PBEsol ΔSCF on r2SCAN+rVV10 geometries gives a surface Ru atom (bonded to 6 Al and 4 Ru, and to 2 C of the adsorbate; 0.2 Å above the adsorbate-free surface's top heavy atom; one of 2 alike) beside reacted Mo(CO)6 (split into C5MoO5 (on Al and Ru) and CO (on Al and Ru)) on bare RuAl(110) surface (coverage 1.00 per nm²) (remark: its lab check passed, but had no case like this; other products may be lower) a core-level Ru 3d5/2 binding-energy shift (relative to the substrate's own line) of 0.43 eV.